Calculated properties

Task: estimate the HSE06 on r2SCAN geometries result for an In atom (bonded to 6 O; 2.95 Å from the defect) at interstitial H (charge +1; as a hydroxyl; nearest metals Ga at 2.3 Å, In at 2.4 Å, In at 2.6 Å, Ga at 2.7 Å and In at 2.9 Å) in amorphous In-Ga-O with In:Ga = 1:2 (remark: such values missed their lab check, which had only other elements; a learned potential made the glass).
Answer: ¹¹⁵In C_Q 226 MHz